Calculated properties

Crystal, Symmetry, Case, Method, Remark, Result, experiment
CaNi₂P₂, "I4/mmm, tetragonal", -, HSE06, -, calculated bandgap energy 0.00 eV, -
Co₃PdSi₄, "R3, rhombohedral", -, PBEsol, without LO-TO splitting, highest optical phonon frequency at Γ 409 cm-1, -
ordered Cs₀.₅K₀.₅HI₂, "I422, tetragonal", at 2 GPa, HSE06, -, cell length a 8.012 Å; cell parameter along the c axis 8.561 Å; ρ 4.120 g/cm³; mean nearest-neighbor separation 2.336 Å; shortest H–neighbor distance in the first coordination shell 1.890 Å; longest H–neighbour distance in the first coordination sphere 1.890 Å, -
GaS, "R3̄m, rhombohedral", -3% [112̄0] uniaxial strain, HSE06+BSE, -, BSE refractive index at 589 nm 2.773, unstrained GaS (P63/mmc): refractive index 2.715 (at 633 nm)